Relaxed structures from a DFT study of interstitial Li in Al7BN8 (Cm)

They can include metastable forms and reference structures, such as a clean host or a free molecule. Learned potentials proposed many of the starting structures, and made any amorphous part.

A periodic cell (Al42B6LiN48, net moment 1 μB), relaxed in HSE06 with forces of up to 0.12 eV/Å left:
97
Lattice="9.7657 0 0.0055 4.8829 -9.1373 0.0027 -0.0177 0 -10.5579" pbc="T T T"
Al -0.001 -0.017 -10.556
N 8.02 -3.099 -10.516
Al 9.884 -3.07 -10.542
Al 4.91 -0.033 -10.503
N 5.473 -7.644 -9.663
Al 7.355 -7.643 -9.652
N 10.356 -7.618 -9.662
Al 12.235 -7.601 -9.681
Al 2.491 -4.608 -9.686
N 5.489 -4.553 -9.659
N 10.382 -4.613 -9.651
Al 2.472 -1.506 -9.653
N 10.361 -1.515 -9.653
Al 7.372 -4.566 -9.634
N 5.435 -1.571 -9.617
Al 7.323 -1.623 -9.64
Al 4.948 -7.606 -7.882
Al 9.842 -7.631 -7.872
N 3.034 -4.684 -7.856
Al 4.952 -4.579 -7.885
Al 9.832 -4.563 -7.877
Al 9.821 -1.546 -7.872
N 7.92 -7.75 -7.815
N 12.8 -7.495 -7.846
N 7.916 -4.443 -7.796
N 7.904 -1.678 -7.793
Al 4.935 -1.519 -7.843
N 3.02 -1.39 -7.811
N 5.545 -6.09 -7.036
Al 7.383 -6.095 -6.996
N 10.587 -6.091 -7.046
B 12.223 -6.056 -7.048
Al 2.49 -3.05 -7.011
N 5.699 -3.054 -7.017
N 10.416 -3.053 -7.008
B 7.328 -3.049 -6.999
N 0.82 -0.011 -7.048
B 2.456 -0.012 -7.029
N 5.548 -0.003 -7.005
Al 7.387 -0.003 -7.005
N 12.742 -6.04 -5.542
N 7.846 -3.044 -5.397
N 3.004 -0.019 -5.445
Al 5.025 -9.13 -5.287
N 12.904 -9.118 -5.258
Al 4.878 -6.091 -5.324
N 8.053 -6.074 -5.283
Al 9.921 -6.087 -5.276
Al 5.009 -3.053 -5.268
Al 9.749 -3.055 -5.295
N 3.132 -3.037 -5.287
Al 4.9 -0.006 -5.29
N 5.62 -7.581 -4.486
Al 12.3 -7.54 -4.47
Al 7.466 -7.591 -4.424
N 10.411 -7.644 -4.367
N 5.486 -4.607 -4.373
Al 7.377 -4.612 -4.365
Al 2.508 -4.53 -4.394
N 10.392 -4.541 -4.37
Al 2.48 -1.551 -4.404
N 5.484 -1.504 -4.353
Al 7.362 -1.478 -4.367
N 10.358 -1.55 -4.378
N 13.094 -7.134 -2.881
Al 5.147 -7.422 -2.734
Al 9.887 -7.64 -2.581
Al 4.918 -4.564 -2.604
Al 9.857 -4.592 -2.591
Al 4.869 -1.586 -2.599
Al 9.856 -1.53 -2.596
N 7.95 -7.505 -2.545
N 7.949 -4.711 -2.515
N 3.009 -4.299 -2.529
N 2.969 -1.612 -2.543
N 7.905 -1.458 -2.497
Li 13.195 -8.71 -1.997
N 5.435 -9.051 -1.784
Al 12.294 -5.959 -1.766
B 2.44 -3.016 -1.759
Al 7.328 -9.106 -1.731
N 10.453 -6.113 -1.73
N 5.801 -6.021 -1.729
B 7.379 -6.037 -1.712
N 5.508 -3.074 -1.738
Al 7.351 -3.095 -1.666
N 10.575 -3.037 -1.742
N 5.639 -0.108 -1.69
B 7.002 -0.75 -1.313
N 7.891 -6.102 -0.126
N 2.969 -3.038 -0.144
N 7.855 -0.071 -0.111
Al 5.022 -6.096 -0.008
Al 9.783 -6.104 -0.014
N 12.908 -6.108 -0.025
Al 4.864 -3.059 -0.015
N 3.067 -0.004 0.001

A periodic cell (Al42B6LiN48, charge -1), relaxed in HSE06 with forces of up to 0.11 eV/Å left:
97
Lattice="9.7657 0 0.0055 4.8829 -9.1373 0.0027 -0.0177 0 -10.5579" pbc="T T T"
N 7.979 -9.102 -10.513
Al 9.853 -9.092 -10.539
Al 4.969 -6.133 -10.542
Al 9.713 -6.065 -10.515
N 12.861 -6.122 -10.511
Al 9.927 -3.043 -10.54
Al 9.713 -0.021 -10.516
N 5.379 -4.586 -9.676
N 5.379 -1.502 -9.675
N 5.458 -7.656 -9.606
Al 7.34 -7.618 -9.62
N 10.341 -7.568 -9.603
Al 12.223 -7.606 -9.618
Al 2.494 -4.61 -9.646
N 10.392 -4.579 -9.61
Al 7.286 -4.394 -9.649
Al 7.285 -1.696 -9.644
Al 2.496 -1.476 -9.646
N 10.395 -1.506 -9.612
B 6.981 -3.052 -7.991
Al 4.879 -4.599 -7.891
Al 4.881 -1.49 -7.89
N 7.899 -7.747 -7.767
Al 4.934 -7.596 -7.833
Al 9.817 -7.627 -7.831
N 12.781 -7.474 -7.764
N 2.977 -4.697 -7.777
Al 9.852 -4.57 -7.84
N 7.942 -4.494 -7.831
N 7.948 -1.583 -7.837
Al 9.856 -1.511 -7.843
N 2.978 -1.387 -7.775
N 5.646 -3.044 -7.115
N 5.706 -9.119 -6.984
B 7.329 -9.118 -6.981
N 5.535 -6.071 -6.995
Al 7.379 -6.076 -6.965
N 10.586 -6.101 -6.983
B 12.211 -6.104 -6.978
N 5.535 -0.014 -6.996
Al 7.38 -0.008 -6.966
Al 2.457 -3.042 -6.943
N 10.336 -3.041 -6.871
Li 8.187 -3.025 -6.525
N 7.891 -9.123 -5.395
N 12.773 -6.1 -5.393
Al 9.785 -9.133 -5.268
Al 4.902 -6.091 -5.27
Al 5.082 -3.044 -5.285
Al 5.033 -9.136 -5.228
N 8.031 -6.079 -5.23
Al 9.915 -6.088 -5.225
N 3.172 -3.043 -5.244
N 8.03 -0.008 -5.231
Al 9.903 -3.044 -5.017
N 8.091 -3.042 -4.724
N 5.516 -7.581 -4.342
Al 7.401 -7.583 -4.343
N 10.399 -7.643 -4.339
Al 12.283 -7.64 -4.341
Al 2.578 -4.556 -4.333
N 5.515 -4.592 -4.349
N 10.491 -4.611 -4.275
Al 2.578 -1.531 -4.333
N 5.515 -1.495 -4.349
N 10.49 -1.476 -4.275
Al 7.406 -4.64 -4.23
Al 7.406 -1.445 -4.228
Al 4.969 -7.623 -2.56
Al 9.852 -7.601 -2.556
Al 4.986 -4.56 -2.556
Al 4.985 -1.528 -2.556
N 12.824 -7.709 -2.504
N 7.941 -7.514 -2.505
Al 9.848 -4.599 -2.531
N 3.079 -4.437 -2.484
N 3.079 -1.65 -2.484
Al 9.848 -1.488 -2.531
N 7.925 -4.793 -2.428
N 7.926 -1.293 -2.427
Al 7.429 -3.043 -1.756
N 5.549 -9.124 -1.668
Al 7.389 -9.133 -1.681
N 10.597 -9.123 -1.718
N 5.715 -6.101 -1.72
B 7.355 -6.076 -1.651
N 10.432 -6.1 -1.664
Al 12.271 -6.091 -1.679
B 2.48 -3.043 -1.716
N 5.583 -3.043 -1.711
N 10.627 -3.043 -1.741
B 7.354 -0.012 -1.649
N 7.833 -6.072 -0.084
N 2.97 -3.044 -0.127
N 8.117 -3.044 -0.097
N 7.833 -0.015 -0.084
Al 4.861 -3.044 -0.005

A periodic cell (Al42B6LiN48, charge -2, net moment 1 μB), relaxed in HSE06:
97
Lattice="9.7657 0 0.0055 4.8829 -9.1373 0.0027 -0.0177 0 -10.5579" pbc="T T T"
Al 4.817 -3.044 -10.551
N 7.971 -9.135 -10.497
Al 9.843 -9.096 -10.533
Al 4.959 -6.129 -10.536
Al 9.724 -6.059 -10.51
N 12.853 -6.089 -10.495
Al 9.943 -3.043 -10.547
Al 9.723 -0.027 -10.51
N 5.384 -4.589 -9.674
N 5.384 -1.499 -9.675
N 5.456 -7.654 -9.606
Al 7.342 -7.633 -9.615
N 10.339 -7.57 -9.603
Al 12.225 -7.59 -9.612
N 10.402 -4.576 -9.612
Al 2.524 -4.527 -9.599
Al 7.287 -4.392 -9.639
Al 7.287 -1.697 -9.636
Al 2.526 -1.559 -9.597
N 10.404 -1.51 -9.613
B 6.984 -3.049 -7.98
Al 4.845 -4.584 -7.892
Al 4.846 -1.503 -7.892
N 7.898 -7.706 -7.764
Al 4.928 -7.589 -7.829
Al 9.811 -7.635 -7.827
N 12.78 -7.515 -7.76
Al 9.874 -4.577 -7.841
N 7.953 -4.488 -7.827
N 7.956 -1.591 -7.832
Al 9.876 -1.506 -7.842
N 2.962 -4.831 -7.709
N 2.963 -1.253 -7.708
Al 2.495 -3.042 -7.061
N 5.657 -3.044 -7.106
N 5.693 -9.096 -6.974
B 7.334 -9.08 -6.967
N 5.532 -6.06 -6.993
Al 7.376 -6.057 -6.961
N 10.573 -6.125 -6.972
B 12.216 -6.142 -6.965
N 5.532 -0.025 -6.993
Al 7.376 -0.027 -6.962
N 10.351 -3.041 -6.882
Li 8.229 -3.036 -6.544
N 7.891 -9.09 -5.37
N 12.774 -6.132 -5.369
Al 9.782 -9.132 -5.265
Al 4.899 -6.091 -5.268
N 3.165 -3.043 -5.296
Al 5.072 -3.044 -5.294
Al 5.024 -9.128 -5.227
N 8.023 -6.074 -5.219
Al 9.907 -6.096 -5.224
N 8.022 -0.012 -5.219
Al 9.922 -3.043 -5.033
N 8.105 -3.042 -4.736
Al 2.578 -4.559 -4.374
N 5.518 -4.587 -4.351
Al 2.578 -1.527 -4.373
N 5.517 -1.499 -4.352
N 5.511 -7.577 -4.329
Al 7.396 -7.575 -4.323
N 10.394 -7.646 -4.326
Al 12.278 -7.648 -4.322
N 10.49 -4.616 -4.288
N 10.489 -1.471 -4.288
Al 7.406 -4.63 -4.231
Al 7.406 -1.455 -4.23
Al 4.982 -4.558 -2.559
Al 4.981 -1.53 -2.56
N 12.817 -7.715 -2.482
Al 4.964 -7.622 -2.549
Al 9.848 -7.601 -2.546
N 7.935 -7.507 -2.483
Al 9.845 -4.599 -2.543
N 3.077 -4.448 -2.533
N 3.077 -1.638 -2.533
Al 9.845 -1.488 -2.543
N 7.923 -4.792 -2.429
N 7.923 -1.294 -2.428
B 2.484 -3.043 -1.765
N 10.612 -3.043 -1.769
N 5.548 -9.128 -1.669
N 10.592 -9.124 -1.713
N 5.71 -6.1 -1.716
N 10.432 -6.095 -1.666
Al 12.273 -6.072 -1.669
N 5.581 -3.043 -1.708
Al 7.427 -3.043 -1.747
Al 2.507 -0.013 -1.673
B 7.358 -6.084 -1.644
B 7.357 -0.004 -1.643
N 2.962 -3.044 -0.263
N 7.839 -6.077 -0.079
N 8.124 -3.044 -0.092
N 7.837 -0.01 -0.08

A periodic cell (Al42B6LiN48, charge -3), relaxed in HSE06 with forces of up to 0.11 eV/Å left:
97
Lattice="9.7657 0 0.0055 4.8829 -9.1373 0.0027 -0.0177 0 -10.5579" pbc="T T T"
Al 9.838 -9.101 -10.526
Al 4.954 -6.124 -10.529
Al 9.733 -6.054 -10.504
N 12.851 -6.061 -10.482
Al 4.786 -3.044 -10.528
N 3.086 -0.024 -10.486
Al 9.732 -0.033 -10.504
N 5.402 -4.593 -9.675
N 5.402 -1.496 -9.676
N 5.456 -7.653 -9.604
Al 7.345 -7.647 -9.611
N 10.34 -7.571 -9.602
Al 12.228 -7.576 -9.608
N 10.411 -4.574 -9.613
Al 7.295 -4.39 -9.632
Al 7.295 -1.699 -9.63
N 10.413 -1.513 -9.613
Al 2.553 -4.444 -9.55
Al 2.554 -1.642 -9.549
B 6.995 -3.046 -7.974
Al 4.801 -4.553 -7.902
Al 4.802 -1.534 -7.902
N 7.892 -7.672 -7.76
Al 4.92 -7.576 -7.827
Al 9.802 -7.648 -7.825
N 12.775 -7.549 -7.757
Al 9.898 -4.583 -7.839
N 7.969 -4.485 -7.824
N 7.971 -1.596 -7.827
Al 9.899 -1.502 -7.84
N 2.939 -4.921 -7.665
N 2.939 -1.163 -7.664
Al 2.533 -3.042 -7.173
N 5.682 -3.044 -7.094
N 5.678 -9.071 -6.964
B 7.331 -9.039 -6.954
N 10.56 -6.152 -6.962
B 12.213 -6.183 -6.952
N 5.523 -6.042 -6.996
Al 7.367 -6.037 -6.961
N 5.523 -0.043 -6.996
Al 7.367 -0.048 -6.962
N 10.363 -3.042 -6.889
Li 8.25 -3.038 -6.551
N 7.89 -9.062 -5.35
Al 9.779 -9.135 -5.267
N 12.774 -6.16 -5.349
Al 4.896 -6.088 -5.271
N 3.167 -3.043 -5.338
Al 5.069 -3.044 -5.304
Al 5.014 -9.119 -5.226
N 8.013 -6.07 -5.212
Al 9.897 -6.104 -5.223
N 8.013 -0.016 -5.212
Al 9.939 -3.044 -5.049
N 8.117 -3.042 -4.737
Al 2.579 -4.561 -4.41
N 5.518 -4.584 -4.351
Al 2.579 -1.525 -4.409
N 5.518 -1.502 -4.351
Al 12.272 -7.656 -4.305
N 5.505 -7.573 -4.319
Al 7.389 -7.566 -4.307
N 10.388 -7.65 -4.316
N 10.489 -4.621 -4.299
N 10.488 -1.466 -4.3
Al 7.404 -4.623 -4.23
Al 7.404 -1.462 -4.229
Al 4.978 -4.554 -2.559
Al 9.843 -4.598 -2.553
N 3.076 -4.458 -2.574
N 3.076 -1.628 -2.573
Al 4.978 -1.533 -2.56
Al 9.843 -1.489 -2.554
N 12.814 -7.716 -2.466
Al 4.961 -7.622 -2.539
Al 9.844 -7.602 -2.536
N 7.931 -7.505 -2.467
N 7.922 -4.792 -2.428
N 7.921 -1.294 -2.427
B 2.486 -3.043 -1.809
N 10.6 -3.043 -1.795
N 5.549 -9.133 -1.67
N 10.588 -9.125 -1.709
N 5.706 -6.1 -1.711
N 10.432 -6.09 -1.668
Al 12.275 -6.055 -1.659
N 5.578 -3.043 -1.7
Al 7.424 -3.043 -1.738
Al 2.51 -0.031 -1.663
B 12.243 -9.135 -1.635
B 7.361 -6.09 -1.638
N 2.95 -3.043 -0.358
N 7.845 -6.083 -0.078
N 8.135 -3.044 -0.092
N 7.844 -0.003 -0.079
Al 9.98 -3.043 0.006

A periodic cell (Al42B6LiN48, charge +1), relaxed in DD-RSH-CAM:
97
Lattice="9.7657 0 0.0055 4.8829 -9.1373 0.0027 -0.0177 0 -10.5579" pbc="T T T"
Al 4.856 -3.055 -10.55
Al 4.996 -6.087 -10.54
N 7.989 -3.067 -10.516
Al 9.869 -3.069 -10.519
Al 4.944 -0.018 -10.493
N 5.462 -7.655 -9.673
Al 7.352 -7.65 -9.655
Al 12.227 -7.591 -9.662
Al 2.479 -4.609 -9.67
Al 2.462 -1.497 -9.659
N 10.343 -1.498 -9.661
N 10.357 -7.609 -9.639
Al 7.362 -4.559 -9.63
N 10.365 -4.606 -9.634
N 5.483 -4.549 -9.638
N 5.467 -1.562 -9.616
Al 7.341 -1.618 -9.573
Al 4.941 -7.603 -7.886
Al 9.837 -7.627 -7.854
Al 4.941 -4.583 -7.867
Al 9.826 -4.556 -7.859
Al 9.83 -1.538 -7.87
N 7.911 -7.749 -7.812
N 12.795 -7.508 -7.822
N 3.022 -4.683 -7.839
N 7.906 -4.436 -7.791
N 7.911 -1.658 -7.761
Al 4.937 -1.514 -7.84
N 3.019 -1.388 -7.815
N 0.819 -0.003 -7.052
Al 12.27 -9.131 -6.953
N 5.536 -6.096 -7.021
Al 7.372 -6.097 -6.99
N 10.579 -6.084 -7.028
B 12.213 -6.04 -7.028
N 5.695 -3.052 -7.01
B 7.322 -3.064 -6.991
Al 2.484 -3.043 -7.001
N 10.412 -3.041 -6.997
B 2.455 -0.003 -7.031
N 5.548 -0.001 -6.986
N 12.739 -6.024 -5.515
N 7.846 -3.059 -5.391
N 2.979 -0.009 -5.429
Al 5.065 -9.125 -5.302
Al 9.754 -9.135 -5.282
Al 4.875 -6.093 -5.306
N 8.021 -6.081 -5.271
Al 9.884 -6.074 -5.271
Al 4.985 -3.06 -5.268
N 3.116 -3.03 -5.275
Al 9.749 -3.049 -5.282
N 12.904 -9.118 -5.174
Al 12.236 -7.485 -4.47
N 5.569 -7.586 -4.417
Al 7.427 -7.586 -4.396
N 10.372 -7.63 -4.364
N 5.477 -4.6 -4.356
Al 7.364 -4.619 -4.364
Al 2.497 -4.515 -4.38
N 10.383 -4.539 -4.358
Al 2.484 -1.546 -4.387
N 5.459 -1.508 -4.355
Al 7.308 -1.537 -4.403
N 10.346 -1.54 -4.346
Li 13.445 -9.015 -3.216
N 13.015 -7.283 -2.816
Al 9.88 -7.621 -2.572
Al 5.096 -7.422 -2.636
Al 9.859 -4.609 -2.582
Al 4.935 -4.537 -2.581
Al 4.896 -1.571 -2.588
N 7.947 -7.492 -2.528
N 7.95 -4.707 -2.518
N 3.026 -4.338 -2.512
N 2.994 -1.618 -2.53
Al 9.942 -1.586 -2.54
N 7.885 -1.425 -2.454
N 5.473 -9.082 -1.798
Al 7.352 -9.107 -1.724
N 10.455 -6.113 -1.715
N 5.786 -6.008 -1.706
B 7.377 -6.049 -1.692
Al 12.3 -6.015 -1.747
B 2.465 -3.055 -1.719
Al 7.371 -3.124 -1.674
N 10.594 -3.081 -1.707
N 5.54 -3.043 -1.712
N 5.714 -0.086 -1.687
B 7.165 -0.419 -1.46
N 7.888 -6.095 -0.118
N 2.981 -3.044 -0.131
N 7.82 -0.088 -0.129
Al 9.781 -6.103 -0.001
N 12.903 -6.108 -0.001
N 3.098 -0.005 0.002
Al 9.748 -0.009 -0.042

A periodic cell (Al42B6LiN48, net moment 1 μB), relaxed in DD-RSH-CAM:
97
Lattice="9.7657 0 0.0055 4.8829 -9.1373 0.0027 -0.0177 0 -10.5579" pbc="T T T"
N 3.049 -0.005 -10.554
N 8.017 -3.101 -10.515
Al 9.881 -3.069 -10.542
Al 4.911 -0.032 -10.504
N 5.475 -7.644 -9.662
Al 7.356 -7.644 -9.654
N 10.356 -7.619 -9.658
Al 12.234 -7.597 -9.685
Al 2.489 -4.608 -9.684
N 5.487 -4.554 -9.658
N 10.38 -4.613 -9.653
Al 2.47 -1.507 -9.655
N 10.36 -1.515 -9.653
Al 7.37 -4.567 -9.637
N 5.434 -1.57 -9.614
Al 7.322 -1.623 -9.644
Al 4.946 -7.604 -7.882
Al 9.84 -7.63 -7.869
N 3.032 -4.682 -7.855
Al 4.951 -4.579 -7.885
Al 9.832 -4.563 -7.877
Al 9.822 -1.547 -7.872
N 7.917 -7.748 -7.817
N 12.797 -7.5 -7.849
N 7.915 -4.446 -7.8
N 7.903 -1.674 -7.798
Al 4.934 -1.519 -7.842
N 3.019 -1.391 -7.813
N 5.547 -6.089 -7.038
Al 7.384 -6.095 -6.994
N 10.587 -6.09 -7.045
B 12.225 -6.056 -7.043
N 5.7 -3.054 -7.019
N 10.418 -3.053 -7.009
Al 2.491 -3.049 -7.008
B 7.33 -3.048 -7.001
N 0.818 -0.01 -7.049
B 2.456 -0.013 -7.027
N 5.548 -0.003 -7.006
Al 7.387 -0.003 -7.001
N 12.745 -6.041 -5.538
N 7.851 -3.043 -5.397
N 3.008 -0.017 -5.442
Al 5.025 -9.129 -5.287
N 12.904 -9.117 -5.254
Al 4.88 -6.09 -5.327
N 8.049 -6.074 -5.28
Al 9.917 -6.086 -5.277
Al 5.01 -3.052 -5.27
Al 9.75 -3.052 -5.295
N 3.132 -3.037 -5.285
Al 4.902 -0.005 -5.29
N 5.614 -7.58 -4.482
Al 12.3 -7.537 -4.467
Al 7.459 -7.592 -4.427
N 10.409 -7.64 -4.365
N 5.485 -4.606 -4.373
Al 7.376 -4.609 -4.368
Al 2.504 -4.528 -4.396
N 10.39 -4.542 -4.371
Al 2.48 -1.55 -4.406
N 5.482 -1.506 -4.353
Al 7.36 -1.478 -4.368
N 10.36 -1.547 -4.378
N 13.093 -7.142 -2.879
Al 5.142 -7.424 -2.729
Al 9.886 -7.638 -2.579
Al 4.92 -4.564 -2.604
Al 9.852 -4.59 -2.592
Al 4.87 -1.587 -2.596
Al 9.857 -1.531 -2.597
N 7.948 -7.507 -2.55
N 7.945 -4.708 -2.517
N 3.008 -4.305 -2.531
N 2.971 -1.615 -2.546
N 7.904 -1.457 -2.498
Li 13.204 -8.716 -1.994
N 5.443 -9.056 -1.784
Al 12.298 -5.965 -1.769
B 2.442 -3.021 -1.76
Al 7.337 -9.108 -1.731
N 10.456 -6.108 -1.734
N 5.801 -6.024 -1.731
B 7.378 -6.035 -1.71
N 5.508 -3.076 -1.738
Al 7.35 -3.092 -1.665
N 10.576 -3.038 -1.742
N 5.638 -0.112 -1.687
B 7.002 -0.748 -1.312
N 7.894 -6.102 -0.125
N 2.972 -3.039 -0.141
N 7.857 -0.07 -0.108
Al 5.022 -6.096 -0.009
Al 9.786 -6.107 -0.017
N 12.908 -6.103 -0.025
Al 4.865 -3.058 -0.015
Al 0.018 -0.016 0.001

A periodic cell (Al42B6LiN48, charge -1), relaxed in DD-RSH-CAM with forces of up to 0.15 eV/Å left:
97
Lattice="9.7657 0 0.0055 4.8829 -9.1373 0.0027 -0.0177 0 -10.5579" pbc="T T T"
N 7.978 -9.104 -10.513
Al 9.852 -9.094 -10.538
Al 4.968 -6.131 -10.541
Al 9.716 -6.067 -10.517
N 12.86 -6.12 -10.511
Al 9.923 -3.043 -10.538
Al 9.716 -0.02 -10.518
N 5.38 -4.587 -9.675
N 5.38 -1.502 -9.675
N 5.458 -7.654 -9.607
Al 7.34 -7.619 -9.623
N 10.342 -7.57 -9.604
Al 12.223 -7.605 -9.62
Al 2.49 -4.611 -9.647
N 10.39 -4.579 -9.611
Al 7.286 -4.395 -9.647
Al 7.286 -1.695 -9.642
Al 2.493 -1.476 -9.647
N 10.393 -1.506 -9.613
B 6.975 -3.052 -7.987
Al 4.878 -4.601 -7.892
Al 4.88 -1.488 -7.891
N 7.901 -7.744 -7.769
Al 4.936 -7.596 -7.834
Al 9.819 -7.628 -7.832
N 12.782 -7.476 -7.766
N 2.978 -4.696 -7.779
Al 9.852 -4.57 -7.84
N 7.942 -4.496 -7.831
N 7.948 -1.58 -7.837
Al 9.856 -1.511 -7.843
N 2.979 -1.389 -7.778
N 5.636 -3.045 -7.117
N 5.706 -9.119 -6.984
B 7.329 -9.118 -6.981
N 5.535 -6.072 -6.995
Al 7.379 -6.076 -6.962
N 10.585 -6.101 -6.982
B 12.211 -6.105 -6.978
N 5.535 -0.014 -6.996
Al 7.379 -0.008 -6.964
Al 2.457 -3.042 -6.943
N 10.337 -3.041 -6.873
Li 8.189 -3.025 -6.528
N 7.894 -9.123 -5.391
N 12.776 -6.099 -5.39
Al 9.787 -9.134 -5.267
Al 4.904 -6.09 -5.27
Al 5.078 -3.044 -5.283
Al 5.032 -9.136 -5.227
N 8.03 -6.077 -5.228
Al 9.914 -6.089 -5.224
N 3.168 -3.043 -5.243
N 8.03 -0.009 -5.229
Al 9.901 -3.044 -5.019
N 8.094 -3.042 -4.728
N 5.517 -7.581 -4.342
Al 7.4 -7.582 -4.344
N 10.4 -7.642 -4.34
Al 12.283 -7.642 -4.342
Al 2.574 -4.555 -4.334
N 5.517 -4.591 -4.349
N 10.488 -4.61 -4.276
Al 2.574 -1.531 -4.334
N 5.517 -1.496 -4.349
N 10.488 -1.477 -4.276
Al 7.409 -4.635 -4.229
Al 7.409 -1.449 -4.228
Al 4.971 -7.621 -2.56
Al 9.854 -7.603 -2.557
Al 4.986 -4.558 -2.556
Al 4.985 -1.529 -2.557
N 12.826 -7.706 -2.506
N 7.943 -7.516 -2.507
Al 9.851 -4.601 -2.531
N 3.079 -4.439 -2.486
N 3.078 -1.648 -2.486
Al 9.851 -1.486 -2.531
N 7.926 -4.788 -2.43
N 7.927 -1.297 -2.429
N 5.551 -9.123 -1.67
Al 7.389 -9.131 -1.681
N 10.596 -9.125 -1.717
N 5.714 -6.099 -1.719
B 7.355 -6.072 -1.651
N 10.433 -6.101 -1.666
Al 12.272 -6.092 -1.678
B 2.478 -3.043 -1.714
N 5.582 -3.043 -1.71
Al 7.427 -3.043 -1.749
N 10.624 -3.043 -1.738
B 7.355 -0.016 -1.649
N 7.838 -6.073 -0.084
N 2.973 -3.044 -0.124
N 8.114 -3.044 -0.092
N 7.837 -0.014 -0.084
Al 4.861 -3.044 -0.003

A periodic cell (Al42B6LiN48, charge -2, net moment 1 μB), relaxed in DD-RSH-CAM with forces of up to 0.16 eV/Å left:
97
Lattice="9.7657 0 0.0055 4.8829 -9.1373 0.0027 -0.0177 0 -10.5579" pbc="T T T"
Al 4.817 -3.044 -10.55
N 7.971 -9.134 -10.498
Al 9.843 -9.098 -10.532
Al 4.959 -6.127 -10.536
Al 9.726 -6.062 -10.512
N 12.853 -6.089 -10.496
Al 9.938 -3.043 -10.545
Al 9.725 -0.025 -10.512
N 5.385 -4.59 -9.674
N 5.385 -1.498 -9.674
N 5.457 -7.652 -9.606
Al 7.342 -7.633 -9.617
N 10.34 -7.572 -9.603
Al 12.225 -7.59 -9.615
N 10.399 -4.577 -9.613
Al 2.519 -4.529 -9.6
Al 7.287 -4.392 -9.637
Al 7.287 -1.697 -9.634
Al 2.521 -1.557 -9.599
N 10.4 -1.509 -9.613
B 6.977 -3.049 -7.976
Al 4.845 -4.589 -7.893
Al 4.846 -1.499 -7.893
N 7.9 -7.705 -7.765
Al 4.931 -7.59 -7.83
Al 9.813 -7.634 -7.827
N 12.782 -7.516 -7.762
Al 9.872 -4.576 -7.841
N 7.951 -4.49 -7.827
N 7.955 -1.589 -7.831
Al 9.874 -1.507 -7.843
N 2.963 -4.829 -7.711
N 2.964 -1.255 -7.71
Al 2.492 -3.042 -7.057
N 5.645 -3.044 -7.108
N 5.692 -9.098 -6.974
B 7.335 -9.082 -6.968
N 5.532 -6.062 -6.992
Al 7.375 -6.059 -6.96
N 10.573 -6.124 -6.972
B 12.218 -6.139 -6.966
N 5.533 -0.023 -6.993
Al 7.376 -0.025 -6.961
N 10.349 -3.042 -6.883
Li 8.229 -3.036 -6.546
N 7.894 -9.092 -5.367
N 12.777 -6.13 -5.366
Al 9.784 -9.133 -5.265
Al 4.901 -6.09 -5.268
N 3.161 -3.043 -5.293
Al 5.068 -3.044 -5.292
Al 5.025 -9.128 -5.226
N 8.023 -6.073 -5.218
Al 9.907 -6.096 -5.223
N 8.022 -0.013 -5.218
Al 9.919 -3.044 -5.034
N 8.106 -3.042 -4.739
Al 2.574 -4.559 -4.372
N 5.52 -4.586 -4.351
Al 2.574 -1.527 -4.372
N 5.519 -1.501 -4.352
N 5.513 -7.578 -4.33
Al 7.396 -7.574 -4.326
N 10.396 -7.645 -4.327
Al 12.279 -7.649 -4.324
N 10.487 -4.614 -4.288
N 10.487 -1.472 -4.288
Al 7.41 -4.626 -4.23
Al 7.409 -1.459 -4.23
Al 4.982 -4.557 -2.561
Al 4.981 -1.531 -2.561
N 12.82 -7.713 -2.485
Al 4.967 -7.622 -2.55
Al 9.85 -7.602 -2.547
N 7.937 -7.509 -2.486
Al 9.849 -4.6 -2.542
N 3.078 -4.45 -2.534
N 3.077 -1.635 -2.533
Al 9.849 -1.487 -2.542
N 7.925 -4.787 -2.43
N 7.925 -1.298 -2.429
B 2.483 -3.043 -1.76
N 10.61 -3.043 -1.765
N 5.551 -9.128 -1.671
N 10.591 -9.125 -1.713
N 5.709 -6.099 -1.715
N 10.434 -6.096 -1.668
Al 12.274 -6.075 -1.669
N 5.58 -3.043 -1.707
Al 7.425 -3.043 -1.74
Al 2.508 -0.011 -1.673
B 7.359 -6.08 -1.645
B 7.358 -0.008 -1.644
N 2.964 -3.043 -0.261
N 7.842 -6.078 -0.08
N 8.12 -3.044 -0.088
N 7.841 -0.008 -0.081
